Calculated properties

Hf₄O₂N₃ [#8] / MACE-MPA-0 (machine-learned potential) / formation energy: -2.23 eV per atom
Nb₂GaC [#166] / DFT-HSE06 / density of states within about 0.4 eV of the Fermi level: 0.380 states/eV per atom